First-principles data

With transition-state theory on rev-vdW-DF2//r2SCAN+rVV10, we obtain for the reaction O-H* + Hf(MeCp)2Me(OMe) → O-Hf(MeCp)2(OMe)* + CH4 (Hf(MeCp)2Me(OMe) = methoxo(methyl)bis(methylcyclopentadienyl)hafnium) at a full inhibitor layer of (dimethylamino)trimethylsilane (bound by SiMe3(NMe2) + H* → SiC3H9* + C2H7N; 2.8 per nm²) on amorphous SiO2 with 4.1 OH per nm² (1.45 nm² cell, gas at 10 Pa) (remark: not checked against measurements; a structure isn't fully relaxed; from a constrained structure, not a true saddle; one patch of a glass that a learned potential made; the slab has a lower form; with estimated vibrations) a common logarithm of the forward reaction rate coefficient (per second, from the adsorbed state) at 250 °C of -23.5.
With transition-state theory on optB88-vdW//r2SCAN+rVV10, we obtain for the reaction O-H* + Ru(tmm)(CO)3 → O-Ru(CO)3(tmm·H)* (Ru(tmm)(CO)3 = tricarbonyl(trimethylenemethane)ruthenium) at a full inhibitor layer of acetylacetone (enol) (bound by Hacac + OH* → C5H7O2* + H2O; 3.6 per nm²) on amorphous Al2O3 with 7.2 OH per nm² (1.11 nm² cell, gas at 10 Pa) (remark: not checked against measurements; a higher saddle may lie on the way; a surface atom is drawn up, over an unknown barrier; an unconfirmed saddle; one patch of a glass that a learned potential made; the slab has a lower form; with estimated vibrations) a common logarithm of the forward reaction rate coefficient (per second, from the adsorbed state) at 250 °C of -10.5.
With transition-state theory on HSE06-D3(BJ)//r2SCAN+rVV10, we obtain for the reaction [CHO2]* + HfCl4 → Cl* + [CHO2]HfCl3* at a full inhibitor layer of HCOOH (bound by HCOOH + OH* → CHO2* + H2O; 6.7 per nm²), less one molecule per cell, on amorphous HfO2 with 6.7 OH per 100 Å² of surface (1.19 nm² slab cell, gas phase at 10 Pa) (remark: not checked against measurements; from a constrained structure, not a true saddle; one patch of a glass that a learned potential made; with estimated vibrations) a common logarithm of the forward reaction rate coefficient (per second, from the adsorbed state) at 250 °C of 9.2.
Calculations on the reaction N-H* + MoOF4 → N-MoOF3* + HF on β-Si3N4(0001) with mixed OH/NH termination (6.0 and 6.0 groups per nm², respectively) (1.50 nm² slab cell, gas phase at 10 Pa) with transition-state theory on optB88-vdW//r2SCAN+rVV10 (remark: r2SCAN+rVV10 missed its lab check on sticking probabilities; a lower path may exist; includes a surface proton's move; the slab has a lower form; with estimated vibrations) yield a common logarithm of the forward reaction rate coefficient (per second, from the adsorbed state) at 250 °C of -9.9.
Calculations on the reaction Ta(NMe2)5 → Ta(NMe2)4* + NMe2* (Ta(NMe2)5 = pentakis(dimethylamido)tantalum) at a full inhibitor layer of bis(dimethylamino)dimethylsilane (bound by SiMe2(NMe2)2 → SiC6H17N2* + ½ H2; 1.9 per nm²) on clean Ru(0001) surface (1.57 nm² slab cell, gas phase at 10 Pa) with transition-state theory on optB88-vdW//r2SCAN+rVV10 (remark: not checked against measurements; an unconfirmed saddle; the inhibitors move aside, over an unknown barrier; with estimated vibrations) yield a common logarithm of the forward reaction rate coefficient (per second, from the adsorbed state) at 250 °C of -14.9.
Calculations on the reaction [C2H5O]* + Mo(PhEt)2 → [C2H5O]Mo(PhEt)* + PhEt (Mo(PhEt)2 = bis(ethylbenzene)molybdenum) at a full inhibitor layer of ethanol (bound by EtOH → C2H5O* + ½ H2; 6.7 per nm²), less one molecule per cell, on clean W(110) surface (1.48 nm² slab cell, gas phase at 10 Pa) with transition-state theory on optB88-vdW//r2SCAN+rVV10 (remark: not checked against measurements; from a constrained structure, not a true saddle; the reference layer relaxed to a lower form; with estimated vibrations) yield a common logarithm of the forward reaction rate coefficient (per second, from the adsorbed state) at 250 °C of -14.4.